Computed values

Mg2Pd3Sn3 intermetallic (space group P6_3/mcm) by r²SCAN => first-neighbor distance r(Pd–Sn) 2.70 Å, first-neighbor distance r(Mg–Pd) 2.87 Å
AsF6H3O (space group P-1) by r2SCAN+rVV10 => first-neighbor distance r(H–O) 0.99 Å, first-neighbor distance r(H–F) 1.63 Å, first-neighbor distance r(As–F) 1.72 Å
Pd5InBi intermetallic (space group P4/mmm) by r²SCAN => first-neighbor distance r(Pd–Bi) 2.76 Å, first-neighbor distance r(Pd–In) 2.81 Å, shortest Pd–Pd bond length 2.81 Å
C6H4Ag2AsNO6 (space group P21) by r2SCAN+rVV10 => first-neighbor distance r(O–H) 0.99 Å, first-neighbor distance r(C–H) 1.08 Å, first-neighbor distance r(O–N) 1.22 Å, first-neighbor distance r(C–O) 1.32 Å, shortest C–C bond length 1.38 Å, first-neighbor distance r(As–O) 1.68 Å